Crystal & Space group & Theory & Mean imaginary dielectric constant ε₂ due to interband transitions at wavelengths of 800 to 2500 nm \\
\hline
GeAsTe3 & P21/m & r2SCAN+rVV10 & 22 \\
Sc$_{3}$RuIn$_{3}$Si$_{2}$ & #189 & r²SCAN & 21 \\
LuCu3Al2 & Cmmm & r²SCAN & 27 \\
BaGe3 & P63/mmc & r²SCAN & 8.9 \\
TiCu$_{2}$Au$_{2}$ & #12 & r²SCAN & 31 \\
La$_{2}$Cu$_{3}$AgGe$_{4}$ & #115 & r²SCAN & 33 \\
Ba$_{3}$Cu$_{4}$As$_{4}$ & #12 & r²SCAN & 8.5 \\
Nb$_{2}$Ni$_{2}$Ir & #127 & r²SCAN & 35 \\
Pd$_{3}$Pt$_{2}$Au$_{4}$ & #12 & r²SCAN & 47 \\
YCu$_{2}$Sn$_{2}$ & #129 & r²SCAN & 24 \\
Mg$_{2}$NbIr$_{3}$ & #65 & r²SCAN & 38 \\
Co$_{2}$AlGe & #123 & r²SCAN & 10 \\